When LuNi2 Laves phase (Fd-3m) is calculated with r²SCAN, the formation energy from the elements is -0.5 eV/atom.